Ba3YMo2O9 (Cm); r²SCAN+U; ΔE_hull: 0.0 meV per atom; theoretical density: 6.40 g/cm³
Dy4PdGa12 (Im-3m); r2SCAN meta-GGA; g(E_F): 0.18 per eV per atom
Mg2Rh3P (R-3m); r2SCAN meta-GGA; formation energy per atom: -0.65 eV atom⁻¹
Ir9Si2Sn3Y3 (P-62m); r2SCAN meta-GGA; shortest Ir–Si distance: 2.42 Å; shortest Ir–Sn distance: 2.72 Å; shortest Y–Ir distance: 2.91 Å
C10H4S4 (C2221); r²SCAN+rVV10 shifted to the HSE06 gap; refractive index at 589 nm for light polarized along a: 2.01; n (E ∥ b, λ = 589 nm): 2.26; n_c(589 nm): 2.11
Ge4P4Rh (P1); r2SCAN meta-GGA; Re ε_r at 633 nm wavelength: 15; imaginary part of the dielectric constant at a wavelength of 633 nm: 4.3
O6Sr2TmW (C2/m); r²SCAN+U shifted to the HSE06 gap; refractive index n at 11° from [100] (λ = 589 nm): 2.16; RI at 589 nm (vibration direction 18° from b): 2.20; 589 nm refractive index for polarization 32° off the c-axis: 2.22
AlMg8Pd2 (C2/m); r2SCAN meta-GGA; formation energy per atom: -0.23 eV atom⁻¹
BaF11Y3 (Pmma); r2SCAN meta-GGA; electron mass parallel to the b-axis: 0.63 m_0; electron effective mass along [100]: 0.67 m_0; electron effective mass along [001]: 0.77 m_0
CaNiO7P2 (P21/c); r²SCAN+U; elastic modulus c46: -20.7 GPa
O13Ti8 (R-3); r²SCAN+U; rigidity modulus: 66.6 GPa; Young's modulus E: 176 GPa; Poisson's ratio: 0.32; theoretical density: 3.88 g/cm³; hydrostatic bulk modulus: 162 GPa; elastic anisotropy index Aᵁ: 0.32
C24H30CdN4O10S2 (C2); r²SCAN+SOC; SOC-induced valence-band spin splitting: 0.00 meV; conduction band spin-splitting energy: 0.00 meV
BaInPd2Sb (P4/nmm); r²SCAN+rVV10; imaginary part of the interband dielectric function at 3 eV: 7.7; imaginary part of the interband dielectric function at 5 eV: 5.7
BaHo2S4 (Pnma); r²SCAN+rVV10; electron DOS effective mass: 0.55 m_0; CB effective density of states at 300 K: 1e+19 cm⁻³; energy difference between the first and second conduction bands: 0.31 eV; effective hole mass: 0.98 m_0; density-of-states mass m_d* for holes: 1.4 m_0; effective density of states in the valence band at 300 K: 4e+19 cm⁻³
Hf3TiPd12 (P4/mmm); r2SCAN meta-GGA; Bader volume averaged over Hf sites: 12.4 Å^3; Bader volume averaged over Ti sites: 9.9 Å^3; Bader volume averaged over Pd sites: 16.8 Å^3
Ag2GaGeSr (Imm2); r2SCAN meta-GGA; Ge 4s electron count per atom (filled states): 1.5; occupied Ge 4s band center relative to the Fermi level: -8.65 eV; Ge 4p electron count per atom (filled states): 3.4; occupied Ge 4p band center relative to the Fermi level: -2.78 eV
CePt2Ge2 (P4/nmm); r2SCAN meta-GGA; formation energy per atom: -0.99 eV atom⁻¹
Sc2GaF9 (P-3m1); r2SCAN meta-GGA; F 2p electron count per atom (filled states): 5.6; DOS-weighted average of E − E_VBM over occupied F 2p states: -1.35 eV
C32H24Br4N8O10Zn (P-1); r²SCAN+rVV10; elastic modulus c11: 49.9 GPa; elastic modulus c12: 11.1 GPa; elastic modulus c13: 17.9 GPa; elastic modulus c22: 28.9 GPa; elastic modulus c23: 18.2 GPa; elastic modulus c33: 35.8 GPa
Ru3SnTi2 (P4/mmm); r2SCAN meta-GGA; volume-normalised absorption cross-section of a small spherical particle in water over 400–700 nm: 6.5 μm²/μm³; volume-normalised absorption cross-section of a small spherical particle in water over 700–1350 nm: 2.2 μm²/μm³
Mg3N3W (Cmcm); r2SCAN meta-GGA; elastic modulus c11: 292 GPa; elastic modulus c12: 110 GPa; elastic modulus c13: 111 GPa; elastic modulus c22: 288 GPa; elastic modulus c23: 62.6 GPa; elastic modulus c33: 205 GPa
cubic perovskite potassium magnesium hydride; r²SCAN shifted to the HSE06 gap; static refractive index n(0): 1.77; high-frequency dielectric constant ε_∞: 3.14; refractive index at a wavelength of 589 nm: 1.81; Abbe number (ν_d): 26; energy at which direct absorption first reaches 1 per micrometre: 5.86 eV; calculated absorption threshold measured from the band-gap energy: 2.30 eV
H12I8MgO6 (P-1); r²SCAN+rVV10; shortest O–H distance: 0.97 Å; shortest Mg–O distance: 2.04 Å; shortest H–I distance: 2.55 Å
Sc2IrSn (P4/mmm); r2SCAN meta-GGA; formation energy per atom: -0.84 eV atom⁻¹
Cl5InK4 (C2/m); r²SCAN+rVV10; atomic volume: 30.6 Å3/atom
O9Ra3Ta2Ti (P-1); r²SCAN+U; calculated bandgap energy: 0.39 eV
C18H16Cl2 (P-1); r²SCAN+SOC; r2SCAN band gap with spin-orbit coupling: 3.25 eV
BaGaBi (P3m1); r²SCAN+rVV10; electron effective mass m*: 0.31 m_0
Au2Sc (I4/mmm); r2SCAN meta-GGA; Bader volume averaged over Sc sites: 10.3 Å^3; Bader volume averaged over Au sites: 22.3 Å^3
Al2CoTa (P4/mmm); r2SCAN meta-GGA; magnitude of m_s(Co) with SOC: 0.78 μ_B
AuPd4S (C2/c); r2SCAN meta-GGA; V_zz(S): 1.33 ×10²¹ V/m²; S-site field-gradient asymmetry parameter: 0.91; magnitude of the S quadrupole coupling constant: 2.23 MHz; highest-frequency S NQR line: 1.26 MHz
LaRh2B2C (I4/mmm); r2SCAN meta-GGA; La 5d electron count per atom (filled states): 1.8; occupied La 5d band center relative to the Fermi level: -3.14 eV; La 4f electron count per atom (filled states): 0.2; occupied La 4f band center relative to the Fermi level: -1.87 eV; Rh 4d electron count per atom (filled states): 8.2; occupied Rh 4d band center relative to the Fermi level: -2.46 eV